First-principles data

1. interstitial N2 in amorphous InGaZnO_x (In:Ga:Zn = 3:1:2): HISS (remark: a learned potential made the glass; not checked against measurements; a lower hop is often missed; one hop doesn't show how mobile it is) N2 migration barrier standard deviation (lowest single hop per site, over sites next to voids, defect charge 0) 0.82 eV